Computed values

GGA-PBE run on TiNbVN3 (space group Imm2) finished: lattice constant a = 3.005 Å, lattice constant b = 4.287 Å, lattice constant c = 9.110 Å, density = 6.614 g/cm³, mean distance to the nearest neighbour = 2.101 Å
GGA-PBE run on zinc-blende GaAs (space group F-43m) finished: lattice constant a = 5.750 Å, density = 5.054 g/cm³, mean distance to the nearest neighbour = 2.490 Å; vs measured: a = 5.653 Å (zincblende, 300 K), density 5.32 g/cm³ (semi-insulating)
r²SCAN run on ZrTaCSi (space group R3m) finished: lattice constant a = 3.232 Å, lattice constant c = 19.93 Å, density = 8.632 g/cm³, mean distance to the nearest neighbour = 2.349 Å
GGA-PBE run on Na2NiO2 (space group Immm) finished: lattice constant a = 2.873 Å, lattice constant b = 4.608 Å, lattice constant c = 9.552 Å, density = 3.589 g/cm³, mean distance to the nearest neighbour = 2.077 Å